DFT results

Crystal; Theory; Remark; Result
tetragonal InGaAs2(100) [zincblende (110)]/cubic CuI(110) heterointerface; r²SCAN+rVV10 with dielectric-dependent hybrid r²SCAN band edges; not checked against measurements; "valence band lineup (InGaAs2 measured from CuI) 0.47 eV; conduction band lineup (InGaAs2 measured from CuI) -1.87 eV"
rhombohedral LaCuO2(01-12)/rhombohedral NaHoS2(10-14) heterointerface; r²SCAN+rVV10 with HSE06 band edges; 4f levels left out; "valence band lineup (LaCuO2 measured from NaHoS2) -0.42 eV; conduction band lineup (LaCuO2 measured from NaHoS2) 0.29 eV"
cubic GaP(110)/orthorhombic MgGeN2(010) heterointerface; r²SCAN+rVV10 with HSE06 band edges; -; "valence band lineup (GaP measured from MgGeN2) 1.58 eV; conduction band lineup (GaP measured from MgGeN2) -0.37 eV"
tetragonal CuAlTe2(001)/cubic ZnTe(100) heterointerface, lattice match 2; r²SCAN+rVV10 with HSE06 band edges; not checked against measurements; "valence band lineup (CuAlTe2 measured from ZnTe) 0.21 eV; conduction band lineup (CuAlTe2 measured from ZnTe) 0.29 eV"
cubic KZnF3(100)/rhombohedral AgScO2(01-12) heterointerface; r²SCAN+rVV10 with HSE06 band edges; -; "valence band lineup (KZnF3 measured from AgScO2) -2.41 eV; conduction band lineup (KZnF3 measured from AgScO2) 0.44 eV"
trigonal Ge2Sb2Te5(0001)/hexagonal Si3N4(10-10) heterointerface; r²SCAN+rVV10 with HSE06 band edges; -; "valence band lineup (Ge2Sb2Te5 measured from Si3N4) 2.33 eV; conduction band lineup (Ge2Sb2Te5 measured from Si3N4) -3.13 eV"
orthorhombic BaTiO3(100)/cubic YNiSb(100) heterointerface; r²SCAN+rVV10 with HSE06 band edges; -; "valence band lineup (BaTiO3 measured from YNiSb) -3.46 eV; conduction band lineup (BaTiO3 measured from YNiSb) -0.34 eV"
I-42d ZnGeP2(100) on F-43m ZnS(100), fit 2; HSE06; not checked against measurements; "valence band lineup (ZnGeP2 measured from ZnS) 0.78 eV; conduction band lineup (ZnGeP2 measured from ZnS) -0.76 eV"
monoclinic ZnSiO3(100)/InSe(0001) [P63/mmc] heterointerface; r²SCAN+rVV10 with HSE06 band edges; -; "valence band lineup (ZnSiO3 measured from InSe) -1.30 eV; conduction band lineup (ZnSiO3 measured from InSe) 3.13 eV"
cubic RbBr(100)/orthorhombic Pb3O4(100) heterointerface; r²SCAN+rVV10 with HSE06 band edges; -; "valence band lineup (RbBr measured from Pb3O4) -0.72 eV; conduction band lineup (RbBr measured from Pb3O4) 2.89 eV"
cubic La2Hf2O7(110)/monoclinic Lu2WO6(001) heterointerface; r²SCAN+rVV10 with HSE06 band edges; -; "valence band lineup (La2Hf2O7 measured from Lu2WO6) 0.76 eV; conduction band lineup (La2Hf2O7 measured from Lu2WO6) 1.92 eV"
orthorhombic Rh2O3(100)/trigonal PbSb2O6(10-12) heterointerface; r²SCAN+rVV10 with HSE06 band edges; -; "valence band lineup (Rh2O3 measured from PbSb2O6) 0.87 eV; conduction band lineup (Rh2O3 measured from PbSb2O6) 0.22 eV"
rhombohedral CuRhO2(01-12)/cubic GeTe(100) heterointerface; r²SCAN+rVV10 with HSE06 band edges; -; "valence band lineup (CuRhO2 measured from GeTe) -1.00 eV; conduction band lineup (CuRhO2 measured from GeTe) 1.01 eV"
tetragonal AgInS2(110)/tetragonal AlGaAs2(100) [zincblende (110)] heterointerface; r²SCAN+rVV10 with HSE06 band edges; not checked against measurements; "valence band lineup (AgInS2 measured from AlGaAs2) -0.82 eV; conduction band lineup (AgInS2 measured from AlGaAs2) -1.12 eV"
orthorhombic LaLuO3(001)/SiC(110) [F-43m] heterointerface; r²SCAN+rVV10 with HSE06 band edges; -; "valence band lineup (LaLuO3 measured from SiC) -1.88 eV; conduction band lineup (LaLuO3 measured from SiC) 2.45 eV"
tetragonal CdSnAs2(110)/tetragonal InGaAs2(112) [zincblende (110)] heterointerface, lattice match 3; HSE06; not checked against measurements; "valence band lineup (CdSnAs2 measured from InGaAs2) 0.03 eV; conduction band lineup (CdSnAs2 measured from InGaAs2) -0.37 eV"